Relaxed structures from a DFT study of the reaction Rh(Cp)* → Rh(cyclo[CCHCHCHCH])* + H* on Al/Rh-terminated RhAl(110) precovered with 4.9 AlCl per nm²

They can include metastable forms and reference structures, such as a clean host or a free molecule. Learned potentials proposed many of the starting structures, and made any amorphous part.

A slab (Al37Cl5Rh32), relaxed in rev-vdW-DF2 with the first 32 atoms held:
74
Lattice="10.3569 0 0 -3.4523 9.7646 0 0 0 25" pbc="T T F"
Rh 0.863 1.221 6
Al 3.452 1.221 6
Rh 6.042 1.221 6
Al 8.631 1.221 6
Al 0 3.662 6
Rh 2.589 3.662 6
Al 5.178 3.662 6
Rh 7.768 3.662 6
Rh -0.863 6.103 6
Al 1.726 6.103 6
Rh 4.315 6.103 6
Al 6.905 6.103 6
Al -1.726 8.544 6
Rh 0.863 8.544 6
Al 3.452 8.544 6
Rh 6.042 8.544 6
Al 0 0 8.114
Rh 2.589 0 8.114
Al 5.178 0 8.114
Rh 7.768 0 8.114
Rh -0.863 2.441 8.114
Al 1.726 2.441 8.114
Rh 4.315 2.441 8.114
Al 6.905 2.441 8.114
Al -1.726 4.882 8.114
Rh 0.863 4.882 8.114
Al 3.452 4.882 8.114
Rh 6.042 4.882 8.114
Rh -2.589 7.324 8.114
Al 0 7.324 8.114
Rh 2.589 7.324 8.114
Al 5.179 7.324 8.114
Rh 0.883 1.205 10.198
Al 3.446 1.221 10.239
Rh 6.036 1.225 10.216
Al 8.645 1.246 10.239
Al -0.009 3.634 10.238
Rh 2.591 3.645 10.181
Al 5.182 3.646 10.229
Rh 7.728 3.69 10.227
Rh -0.889 6.114 10.221
Al 1.716 6.103 10.218
Rh 4.329 6.112 10.21
Al 6.914 6.104 10.246
Al -1.728 8.549 10.241
Rh 0.88 8.539 10.216
Rh 6.064 8.531 10.23
Al 3.447 8.554 10.234
Al 3.411 4.899 12.202
Rh -0.847 2.442 12.262
Rh 4.321 2.481 12.34
Rh 0.895 4.905 12.291
Al 0.013 7.321 12.318
Al 5.182 7.332 12.323
Rh -0.91 9.734 12.333
Rh 4.278 9.737 12.301
Al 5.102 0.046 12.401
Al 10.287 0.054 12.413
Al 6.964 2.39 12.441
Al -1.631 4.826 12.399
Rh 6.04 4.884 12.444
Rh 2.588 7.331 12.437
Al 1.72 2.449 12.522
Rh 7.772 7.308 12.488
Al 4.804 3.757 14.281
Al 1.691 5.915 14.344
Al 3.549 8.658 14.289
Al 6.968 6.033 14.367
Al -1.599 8.679 14.367
Cl 3.323 4.74 15.758
Cl 0.415 6.784 15.874
Cl -2.188 9.227 16.317
Cl 6.925 5.586 16.432
Cl 3.8 8.596 16.377
